At the DD-PBE0 on HSE06 geometries level, a complex of a hydrogen interstitial and yttrium replacing zirconium in monoclinic zirconium dioxide (#14) (charge -1, spin 1/2, about C1 symmetry, nucleus: Zr with 7 O at 2.05 to 2.29 Å, 5.7 Å from the atom with the most spin) (remark: hardly checked against measurements for such a metal; this charge is never the stable one; the orbital term is left out, and may be large; the isotropic part lacks core polarization) shows a ⁹¹Zr anisotropic hyperfine coupling constant b (A∥ = a + 2b) of 0.41 MHz.